CdAl2O4 (P-42m) was studied in r2SCAN, where its lowest zone-center optical phonon frequency (negative if imaginary) equals 111.8 cm^-1.